DFT results

- amorphous HfO2 with 6.7 OH/nm², B2H6 adsorbed, in-plane cell area 1.19 nm², pressure of the gas 10 Pa: transition-state theory on ωB97M-V//r2SCAN+rVV10 (remark: not checked against measurements; one patch of a glass that a learned potential made) log10 of the equilibrium fractional coverage by the intact molecule, ignoring reactions (250 °C) -5.6